Simulation summary

We ran r2SCAN-D4//ωB97X-D3(BJ) on the gas-phase dissociative ionization e⁻ + GeCl2(OtBu) → GeCl(OtBu)⁺ + Cl + 2 e⁻ (remark: not checked against measurements) and found that its 0 K thermochemical threshold energy is 11.07 eV.

When the gas-phase dissociative ionization e⁻ + Zn(O2CH)2 → Zn(O2CH)⁺ + O2CH + 2 e⁻ is calculated with r2SCAN-D4//ωB97X-D3(BJ) (remark: not checked against measurements), the 0 K thermochemical threshold energy is 12.61 eV.

We ran B2GP-PLYP-D3(BJ)//ωB97X-D3(BJ) on the electron-induced dipolar dissociation of gaseous W(NH2)2 into W(NH2)⁺ and NH2⁻ (remark: not checked against measurements; a ground state's spin is unsure) and found that its 0 K thermochemical threshold energy is 10.15 eV.

We ran PBE0-D3(BJ)//ωB97X-D3(BJ) on the O2CH⁻ + Al(O2CH)2 fragmentation channel in DEA to gaseous Al(O2CH)3 (remark: not checked against measurements) and found that its 0 K thermochemical threshold energy is 2.38 eV.

We ran ωB97M-V//ωB97X-D3(BJ) on the gas-phase dissociative ionization e⁻ + Cu(nacnac)(PH3) → Cu(PH3) + nacnac⁺ (rearranged) + 2 e⁻ (nacnac: N,N'-dimethyl-2,4-pentanediiminato) (remark: not checked against measurements) and found that its 0 K thermochemical threshold energy is 8.52 eV.

We ran r2SCAN-D4//ωB97X-D3(BJ) on the gas-phase ion-pair formation e⁻ + HfCl2(NEt2) → HfCl(NEt2)⁺ (rearranged) + Cl⁻ + e⁻ (remark: not checked against measurements) and found that its 0 K thermochemical threshold energy is 7.72 eV.

We ran r2SCAN-D4//ωB97X-D3(BJ) on the gas-phase electron-impact dissociative ionization CoO + e⁻ → Co⁺ + O + 2e⁻ (remark: not checked against measurements) and found that its 0 K thermochemical threshold energy is 12.48 eV.

We ran ωB97M-V//ωB97X-D3(BJ) on the gas-phase ion-pair formation e⁻ + dmbd → CH3C(CH2)CCH2⁺ + CH3⁻ + e⁻ (parent molecule: 2,3-dimethyl-1,3-butadiene) (remark: not checked against measurements) and found that its 0 K thermochemical threshold energy is 10.98 eV.

We ran PBE0-D3(BJ)//ωB97X-D3(BJ) on the gas-phase ion-pair formation e⁻ + SiF3(dmae) → SiF2(dmae)⁺ + F⁻ + e⁻ (dmae: 2-dimethylaminoethoxo) (remark: not checked against measurements) and found that its 0 K thermochemical threshold energy is 8.23 eV.

We ran r2SCAN-D4//ωB97X-D3(BJ) on the gas-phase dissociative ionization e⁻ + MoCl2(OEt) → MoCl(OEt)⁺ + Cl + 2 e⁻ (remark: not checked against measurements) and found that its 0 K thermochemical threshold energy is 11.48 eV.

When the gas-phase dissociative ionization e⁻ + WCp(CO)2(NO) → WCp(CO)(NO)⁺ + CO + 2 e⁻ is calculated with ωB97M-V//ωB97X-D3(BJ) (remark: not checked against measurements; far from the other functionals), the 0 K thermochemical threshold energy is 9.48 eV.

We ran CCSD(T)//ωB97X-D3(BJ) on the gas-phase dissociative electron attachment e⁻ + SbHMe2 → SbHMe + CH3⁻ (remark: not checked against measurements) and found that its 0 K thermochemical threshold energy is 2.37 eV.

When the gas-phase ion-pair formation e⁻ + SO2Br2 → SOBr2⁺ + O⁻ + e⁻ is calculated with ωB97M-V//ωB97X-D3(BJ) (remark: not checked against measurements), the 0 K thermochemical threshold energy is 12.70 eV.

When dissociative electron attachment to gas-phase WH2Cl4 yielding WHCl4⁻ + H is calculated with B2GP-PLYP-D3(BJ)//ωB97X-D3(BJ) (remark: not checked against measurements), the 0 K thermochemical threshold energy is -1.02 eV.

We ran ωB97M-V//ωB97X-D3(BJ) on dissociative electron ionisation of an isolated SiHCl2I molecule into SiHClI⁺, atomic chlorine and 2 outgoing electrons (remark: not checked against measurements) and found that its 0 K thermochemical threshold energy is 12.15 eV.

We ran B2GP-PLYP-D3(BJ)//ωB97X-D3(BJ) on the gas-phase dissociative electron attachment e⁻ + BMeCl2 → BMeCl + Cl⁻ (remark: not checked against measurements) and found that its 0 K thermochemical threshold energy is 1.63 eV.